PET-OMat-S (machine-learned potential) run on CdPbTeO6 (P312) finished: elastic constant C44 = 42.60 GPa, Poisson's ratio νH in the Hill approximation = 0.296, longitudinal wave speed cL in a polycrystal = 4.584 km/s, transverse wave speed cT in a polycrystalline solid = 2.467 km/s, θD from elastic constants = 342.7 K
GGA-PBEsol run on ordered K0.25Rb0.75LiTe (P-1, triclinic) finished: mean atomic volume = 30.9 Å³ per atom
BEEF-vdW run on ordered Mg0.5Zn0.5Se (P4/mmm, tetragonal) (remark: without LO-TO splitting) finished: maximum zone-center phonon frequency (no LO-TO splitting) = 206 cm^-1
MS-PBEl run on NpCs2Br6 (Fm-3m, cubic) finished: maximum local spin moment = 3.094 μ_B
MS2 run on Ba2Sc2O5 (P4/mmm) finished: directional harmonic mean hole mass ⟨1/mh*⟩⁻¹ = 1.146 m₀
PET-OMat-S (machine-learned potential) run on CrScB4 (Cmmm, orthorhombic) finished: arithmetic mean of the Voigt and Reuss shear moduli = 198.4 GPa, Young's modulus (Voigt–Reuss–Hill average) = 458.7 GPa, Poisson's ratio νH in the Hill approximation = 0.156, longitudinal wave speed cL in a polycrystal = 10.60 km/s, transverse wave speed cT in a polycrystalline solid = 6.767 km/s, θD from elastic constants = 1066 K
DD-r2SCANH run on C8H10ClNO (P-1, triclinic) finished: computed electronic band gap = 5.50 eV
HSE run on Ruddlesden-Popper distrontium stannate (I4/mmm, tetragonal), at 6 GPa finished: mean atomic volume = 14.2 Å³ per atom
GGA-PBEsol run on Mo3Zr3Ge2Si (P-62m, hexagonal), same cell size and shape as Zr3Ru3Ge2Si finished: DOS near EF (about ±0.2 eV) = 1.005 states/eV per atom
HSE06+D3 run on Bi6Se4S2Te3 (C2/m, monoclinic) finished: computed min. direct gap = 1.547 eV, total energy with respect to the Cm-ordered phase = -0.095 meV per atom
SCAN0 run on CuAgAl2Te4 (P1) finished: computed min. direct gap = 1.599 eV
PET-OMAD-S (machine-learned potential) run on Zr2MoGe2 (P4/mbm), on the lattice of Ti2MoGe2 finished: elastic constant C44 = 197.0 GPa, Poisson's ratio νH in the Hill approximation = 0.268, longitudinal wave speed cL in a polycrystal = 7.175 km/s, transverse wave speed cT in a polycrystalline solid = 4.037 km/s, θD from elastic constants = 539.9 K